Ta3Zn (space group Pm-3n) was studied in PET-MAD-S 1.6 (machine-learned potential), where its average volume per atom equals 17 Å^3/atom.
Within r2SCAN, Pb3ZrTiRuO9 (space group Amm2) (under biaxial strain of -1.2% in the (100) plane) is found to have an average volume per atom of 13 Å^3/atom.
Within r2SCAN, NiAu8 (space group I4/mmm) is found to have an average volume per atom of 17 Å^3/atom.
Zn4SSe3 (space group Pmc21) was studied in PBEsol, where its average volume per atom equals 22 Å^3/atom.